Computed values

| formula | case | functional | remark | result |
|---|---|---|---|---|
| a free-standing (111) film of 6 cation layers cut from polar orthorhombic (Pca21) Hf0.5Zr0.5O2 | polar axis c, Hf and Zr in alternate planes, with 1 × (OH⁻ added on the positive face and H⁺ added on the negative face), doped with 2 La for Hf and 1 O vacancy per 45 Å² cell, dopants in the outermost cation layer at the polarization's negative face | LDA on r2SCAN+rVV10 geometries | not checked against measurements | dopant solution energy (source: hexagonal La2O3, sink: monoclinic HfO2) -0.868 eV per La |
| a free-standing (101) film of 6 cation layers cut from tetragonal (P42/nmc) ZrO2 | indexed on a 3.6 × 3.6 × 5.2 Å cell, with 2 H2O taken up on each face, doped with 2 La for Zr and 1 O vacancy per 45 Å² cell, dopants in the outermost cation layer | LDA on r2SCAN+rVV10 geometries | not checked against measurements; includes a lasting rearrangement of the host | dopant solution energy (source: hexagonal La2O3, sink: monoclinic ZrO2) -0.872 eV per La |